Calculated properties

With r2SCAN, we obtain for Sc3TiAs4 (space group Cmmm) a real dielectric function ε_1(633 nm) of 9.1 and an Im(ε) at 633 nm of 13.
With r2SCAN, we obtain for BaAl2Si2 (space group I4/mmm) a real dielectric function ε_1(633 nm) of 18 and an Im(ε) at 633 nm of 11.
Calculations on NbSeS (space group P-6m2) with r²SCAN+rVV10 yield a real dielectric function ε_1(633 nm) of 11 and an Im(ε) at 633 nm of 5.3.
With r2SCAN, we obtain for Mo2RuSi (space group Immm) a real dielectric function ε_1(633 nm) of 11 and an Im(ε) at 633 nm of 31.
With r2SCAN, we obtain for Li2Nd2Ge3 (space group Cmcm) a real dielectric function ε_1(633 nm) of 11 and an Im(ε) at 633 nm of 19.
Calculations on YSc4Ru5 (space group P4/mmm) with r2SCAN yield a real dielectric function ε_1(633 nm) of 3.7 and an Im(ε) at 633 nm of 8.9.
Calculations on Ru2Rh5Pt2 (space group P-1) with r2SCAN yield a real dielectric function ε_1(633 nm) of -36 and an Im(ε) at 633 nm of 35.
Calculations on Ca2Pd6Ge (space group R-3m) with r2SCAN yield a real dielectric function ε_1(633 nm) of -1.7 and an Im(ε) at 633 nm of 20.
With r2SCAN, we obtain for La2RhAl3 (space group P63/mmc) a real dielectric function ε_1(633 nm) of 1.2 and an Im(ε) at 633 nm of 25.
With r2SCAN, we obtain for Y2Au3Ga5 (space group P-4m2) a real dielectric function ε_1(633 nm) of 0.53 and an Im(ε) at 633 nm of 22.
Calculations on LaMgIrZn2 (space group Imm2) with r2SCAN yield a real dielectric function ε_1(633 nm) of -7.5 and an Im(ε) at 633 nm of 16.
With r2SCAN, we obtain for Fe4Pd5Au (space group P4/mmm) a real dielectric function ε_1(633 nm) of -8.2 and an Im(ε) at 633 nm of 21.
With r2SCAN, we obtain for Zr2MnGe2 (space group P4/mbm) a real dielectric function ε_1(633 nm) of 5.0 and an Im(ε) at 633 nm of 17.
With r2SCAN, we obtain for La4Ga2O (space group I4/mmm) a real dielectric function ε_1(633 nm) of 0.56 and an Im(ε) at 633 nm of 17.
Calculations on Sr2PdCu (space group P21/m) with r2SCAN yield a real dielectric function ε_1(633 nm) of -5.4 and an Im(ε) at 633 nm of 12.
Calculations on LaMg9Pt2 (space group I41/amd) with r2SCAN yield a real dielectric function ε_1(633 nm) of -13 and an Im(ε) at 633 nm of 14.